Computed values

According to LDA, a 2D slab of MoS2 has an electron affinity (EA) of 4.3 eV.
At the RPBE level, a 2D slab of Mo2S2SeTe (remark: doubtful) shows an electron affinity (EA) of 3.4 eV.